First-principles data

| crystal | space group | system | method | remark | result | observed |
|---|---|---|---|---|---|---|
| Mg3Pd | P63/mmc | (11-20) surface, 6.9 Å film | LDA | - | mean density of states in a window of roughly ±0.2 eV centred on E_F 0.491 states/eV per atom | - |
| Au5Pd4 | - | film with its surfaces parallel to the (100) planes, thickness ≈ 8 Å, indexed as {110} in the underlying cubic cell | HSE12s+SOC | - | mean density of states in a window of roughly ±0.2 eV centred on E_F 0.381 states/eV per atom | - |
| Co3NiRu2 | P3m1 | - | HSE | - | maximum local spin moment 2.168 μB | - |
| BeHgS2 (100) | Pmn21 | 5.5 Å thick film | HSE | - | electron affinity χ 3.7 eV | - |
| LiBa2CuP2 | P-6m2 | Zn substituting for Li, 1 in 4 | LDA | - | substitutional energy 0.3 eV | - |
| InSeTl | C2/m | - | r²SCAN | - | mean density of states in a window of roughly ±0.2 eV centred on E_F 0.154 states/eV per atom | - |
| Mn2ZnZr3 | P4/mmm | - | GGA-PBEsol | - | cell volume per atom 16 Å³/atom | - |
| Al6ScTi | P4/mmm | neutral scandium-on-aluminum antisite defect (next to 8 Al and 4 Ti), 32-atom host supercell | HSE | - | mean density of states in a window of roughly ±0.4 eV centred on E_F 0.329 states/eV per atom | - |
| Ca2CdO5Sr2 | Cm | - | SevenNet-l3i5 (machine-learned potential) | - | G_Hill 50.28 GPa; VRH Young's modulus 127.8 GPa; highest zone-center phonon frequency of the computed cell 438.9 1/cm; energy of mixing ΔE_mix (reference states: CdSr4O5 and CdCa4O5, both in space group C2/m) 18.07 meV per atom; Poisson's ratio (Hill) 0.271; longitudinal acoustic velocity (polycrystalline average) 5.759 km s⁻¹ | - |
| TaW3 (010) | Immm | 6.7 Å thick film | optB86b-vdW | doubtful: it includes the strain energy of another functional's geometry | E_surf 3.6 J m⁻² | - |
| chromium sesquiselenide (Cr2Se3) | P-31c | substitutional cobalt on the chromium site (site 2 of 3), sublattice concentration 1/16 | PBEsol+DMFT | - | highest long-lived on-site d-electron moment in the paramagnetic (PM) phase 3.274 μB; largest instantaneous d-shell moment m_inst 3.501 μB | - |
| AlCr3Mn2S8 | R-3m | neutral manganese-on-chromium antisite defect, 28-atom host supercell | r²SCAN | - | total spin magnetic moment of the cell 1 μB; maximum local spin moment 4.263 μB | - |
| Ba2BrH3 | P-3m1 | substitutional oxygen on the hydrogen site (12-fold site), with 16.7% oxygen | r2SCAN+D3(BJ) | - | total spin magnetic moment of the cell 0.959 μB; maximum local spin moment 0.534 μB | - |
| orthorhombic iron disilicide | - | - | r2SCAN+rVV10 | - | ΔH_f -0.3 eV atom⁻¹ | formation enthalpy -81.2 kJ/mol (298 K) |
| AgAlFeGaRh4 | I-4m2 | - | GGA-PBEsol | - | energy of mixing ΔE_mix (reference states: AgFeRh4Al2 and AgFeRh4Ga2, both in space group P4/mmm) -0.968 meV per atom; Poisson's ratio (Hill) 0.342; longitudinal acoustic velocity (polycrystalline average) 5.500 km s⁻¹; S-wave velocity of the polycrystalline material 2.695 km s⁻¹; Debye characteristic temperature from elastic data 376.6 K | - |
| V3W5 | Im-3m | - | MACE-MPA-0 (machine-learned potential) | - | ΔH_f -0.1 eV atom⁻¹ | - |